Calculations on NbCr3Ag2S8 (space group R-3m) (uud state) with DFT-PBEsol yield an average nearest-neighbour interatomic distance of 2.393 Å.